r2SCAN+rVV10 run on SrIn2As2 (P63/mmc) finished: free path beyond which half of the heat is carried at 300 K by the Boltzmann equation in r2SCAN = 37.1 nm, share of the heat-carrying phonons' scattering that is by four-phonon collisions at 300 K by the Boltzmann equation in r2SCAN = 7.0 %, rise in the lattice thermal conductivity in r2SCAN with dispersion forces at 300 K with one isotope of each element = 0.21 %
DFT (r2SCAN) run on pseudowollastonite-type BaGeO3 (10-1) surface finished: surface energy = 0.55 J/m2
BSE on r2SCAN run on Tl2TiO3 (thallium titanium oxide) (No. 62) finished: linear dichroism of the O K edge = 3.05 Mb, depth of the O K edge's first peak under the conduction band by the Bethe-Salpeter equation = 0.0 eV
r2SCAN+rVV10, without spin-orbit coupling, over all directions run on Cd5Te4Se (P3m1) finished: electron effective mass = 0.14 m_e
DFT (r2SCAN) run on HgGaSbTe (11-20) surface (No. 160) finished: ionization potential = 4.91 eV
rev-vdW-DF2 run on LaOI (No. 129) finished: formation energy = -2.92 eV/atom
DFT (r2SCAN) run on SrBi6V4O20 (P-1) finished: magnetic moment = 0.00 μB/atom
Boltzmann equation in PET-MAD, on a structure that the potential relaxed and DFT didn't run on ZrTe4 (zirconium telluride) (No. 124), temperature: 300 finished: mean width of the phonons, as a share of their frequency, at 300 K by the Boltzmann equation in a learned potential = 1.55 %, share of the lattice thermal conductivity that is tunnelling between modes at 300 K by the Boltzmann equation in a learned potential = 1.49 %, share of the heat-carrying phonons' scattering that is by four-phonon collisions at 300 K by the Boltzmann equation in a learned potential = 5.4 %, free path beyond which half of the heat is carried at 300 K by the Boltzmann equation in a learned potential = 66.4 nm
DFT (r2SCAN) run on Fe3Co4Ge (iron cobalt germanide) (No. 229) finished: density = 8.54 g/cm³, energy above competing phases = 16 meV/atom, cohesive energy = 4.78 eV/atom, states at Fermi level = 0.27 per eV per atom
r2SCAN+rVV10, averaged at 300 K run on KTlGeSe3 (No. 12) finished: mean hole mass = 1.17 mₑ
r2SCAN+rVV10 run on ZnBe3Se4 (zinc beryllium selenide) (No. 215) finished: density = 4.61 g/cm³, energy above competing phases = 24 meV/atom, cohesive energy = 3.91 eV/atom
DFT (r2SCAN) run on intermetallic Na2ZnIn3 (11-2) surface (No. 8) (remark: perhaps lowered by a distortion) finished: surface energy = 0.49 J/m2
DFT (r2SCAN) run on PrMo2Si2C (P4/mmm) finished: phonon-limited resistivity at 300 K along the best direction = 50.79 μΩ cm
Boltzmann equation in r2SCAN run on SrPo (No. 225) finished: share of the lattice thermal conductivity that is tunnelling between modes at 300 K by the Boltzmann equation in r2SCAN = 0.58 %, ratio of the best direction's lattice thermal conductivity to the worst's at 300 K by the Boltzmann equation in r2SCAN = 1.00, lattice thermal conductivity in its worst direction at 300 K by the Boltzmann equation in r2SCAN = 6.28 W/(m K), mean width of the phonons, as a share of their frequency, in r2SCAN at 300 K = 1.2 %, mean lattice thermal conductivity at 300 K by the Boltzmann equation in r2SCAN = 6.28 W/(m K)
r2SCAN+rVV10 run on zinc-blende CdSe (No. 216), temperature: 300 finished: lattice thermal conductivity in its best direction at 300 K by the Boltzmann equation in r2SCAN = 7.10 W/(m K), mean lattice thermal conductivity with one isotope of each element at 300 K by the Boltzmann equation in r2SCAN = 7.33 W/(m K), share of the heat-carrying phonons' scattering that is by four-phonon collisions at 300 K by the Boltzmann equation in r2SCAN = 41.6 %, free path beyond which half of the heat is carried at 300 K by the Boltzmann equation in r2SCAN = 147.8 nm, lattice thermal conductivity along a at 300 K by the Boltzmann equation in r2SCAN = 7.10 W/(m K), lattice thermal conductivity along b at 300 K by the Boltzmann equation in r2SCAN = 7.10 W/(m K) [experiment: CdSe (hexagonal, point group 6mm, P63mc): thermal conductivity = 6.2 W/(m K) (single crystal, in the basal plane, 293 K)]
DFT (r2SCAN) run on Sc2AsSe (I41/amd) finished: bulk modulus = 89 GPa
DFT (r2SCAN) run on AgAlBr4 (silver aluminum bromide) (No. 112) finished: density = 3.68 g/cm³, energy above competing phases = -40 meV/atom, cohesive energy = 2.99 eV/atom
DD-r2SCANH with spin-orbit coupling run on Sr2Zr7O16 (strontium zirconium oxide) (No. 148) finished: theoretical band gap = 6.54 eV
HSE06 with independent particles run on CuZn2GaTe4 (I-42m) finished: electronic permittivity by independent particles on HSE06's bands = 7.90, absorption coefficient at 248 nm on HSE06's bands = 98.87 per μm
DFT (PBEsol) run on Sc4ZrN4 (scandium zirconium nitride) (No. 87) finished: formation energy = -1.84 eV/atom
phonons at Γ and the response to a field (r2SCAN+rVV10) run on Zn5Te4S (Imm2) finished: static permittivity, as AMSET was given it = 10.3, polar phonon's effective energy = 29 meV
r2SCAN+rVV10 run on ZnGa4Sb4Te (No. 160), temperature: 300, grain: 20 finished: lattice thermal conductivity in its best direction at 300 K by the Boltzmann equation in r2SCAN = 19.17 W/(m K), mean lattice thermal conductivity with one isotope of each element at 300 K by the Boltzmann equation in r2SCAN = 18.35 W/(m K), share of the heat-carrying phonons' scattering that is by four-phonon collisions at 300 K by the Boltzmann equation in r2SCAN = 16.6 %, free path beyond which half of the heat is carried at 300 K by the Boltzmann equation in r2SCAN = 159.7 nm, lattice thermal conductivity along a at 300 K by the Boltzmann equation in r2SCAN = 19.17 W/(m K), lattice thermal conductivity along b at 300 K by the Boltzmann equation in r2SCAN = 19.17 W/(m K)
hybrid DFT (HSE06) run on CdI2-type YbI2 (No. 164) finished: theoretical band gap = 3.18 eV
r2SCANh run on AgGaTeS (No. 9) finished: volume = 25.7 Å³/atom
DFT (r2SCAN) run on V2InC (vanadium indium carbide) (No. 194) finished: density = 7.17 g/cm³, energy above competing phases = -4 meV/atom, cohesive energy = 5.28 eV/atom, states at Fermi level = 0.60 per eV per atom
the study of doping limits (r2SCAN, against HSE06's band edges) run on In2Si2O7 (No. 14) finished: p-type doping limit above the valence-band top = 1.38 eV, n-type doping limit below the conduction-band bottom = -0.70 eV
DFT (r2SCAN) run on Sc4NbN5 (scandium niobium nitride) (No. 87) finished: density = 5.13 g/cm³, energy above competing phases = 36 meV/atom, cohesive energy = 6.67 eV/atom, states at Fermi level = 0.25 per eV per atom
DFT (r2SCAN) run on intermetallic Ir2In3 (No. 164) finished: bulk modulus = 150 GPa
PBEsol, with HSE06's band energies run on Mg2SnSiP4 (No. 82) finished: weighted electron mobility, the mobility times the density-of-states mass to the power 3/2 = 100 cm²/(V s), electron mobility along c = 200 cm²/(V s)
phonons alone in PBEsol, at 300 K run on intermetallic Ba2Rh2Sn (No. 71) finished: mean free path of electrons at 300 K = 1.9 nm
PBEsol, with HSE06's band energies run on Ca3Al2P4 (calcium aluminum phosphide) (No. 15) finished: ambipolar mobility = 53 cm²/(V s)
Meep, on r2SCAN run on intermetallic CaNiSn3 (No. 107) finished: contrast of the mask's dense lines = 92.5 %, mask's difference in best focus between two pitches = 15.2 nm